Calculated properties

evGW0@r²SCAN run on ordered Mg₀.₂₅Zn₀.₅Hg₀.₂₅Se [I4̄, No. 82] finished: calculated band gap = 2.2 eV